DFT results

Task: estimate the hybrid DFT (HSE06) result for an O vacancy with added NH near the interface of amorphous SiO2 on amorphous InGaZnO4 (6.4 Å into the amorphous InGaZnO4 from interface 1) (remark: one site in one model; a nearby site is lower; a lower state of another sort isn't counted; a lower structure may be missing; the passivant doesn't stay bonded at the defect; includes a wider rearrangement of the stack; an unsure charge correction; not checked against measurements).
Answer: energy cost of removing the bound NH as a free radical when εF lies at the valence band maximum (VBM) of amorphous InGaZnO4 9.51 eV and NH binding energy Eb (vs. free radical, positive = bound, EF at a-InGaZnO4 midgap) 4.26 eV